DFT results

We ran DFT-PBEsol on Pt2Ge (space group P63/mmc) (at p = 15 GPa) and found that its density of states within about 0.2 eV of the Fermi level is 0.629 states/eV per atom.

We ran DFT (LDA) on TiVSi2 (space group Pmmm) and found that its density of states within about 0.2 eV of the Fermi level is 0.697 states/eV per atom and its mean Fermi velocity is 3.665 10⁵ m/s.

We ran WC on Sn2HfRuO6 (space group Fm-3m) and found that its density of states within about 0.2 eV of the Fermi level is 0.306 states/eV per atom, its spin polarisation near the Fermi level is -75.84 % and its largest spin moment on one atom is 1.187 μB.

We ran DFT-r2SCAN on SrRh2 (space group Fd-3m) and found that its density of states within about 0.2 eV of the Fermi level is 1.065 states/eV per atom.

We ran DFT-PBEsol on Ti2SiGe (space group Pmmm) ((001)-plane biaxial strain: -1.5%) and found that its density of states within about 0.2 eV of the Fermi level is 0.611 states/eV per atom and its mean in-plane stress, positive in tension is -4.139 GPa.

When PtGe (space group F-43m) (at 4 GPa) is calculated with DFT-PBEsol, the density of states within about 0.2 eV of the Fermi level is 0.413 states/eV per atom, the mean Fermi velocity is 9.676 10⁵ m/s, the elastic constant C11 is 129.1 GPa, the elastic constant C12 is 137.6 GPa and the elastic constant C44 is -10.77 GPa.

When Ti3Co3Ge2Si (space group P-6) (+1.5% biaxial strain in the (10-10) plane, other dimensions held) is calculated with WC, the density of states within about 0.2 eV of the Fermi level is 0.785 states/eV per atom.

We ran DFT-PBE on Mo4Re (space group C2/m) and found that its density of states within about 0.2 eV of the Fermi level is 0.820 states/eV per atom.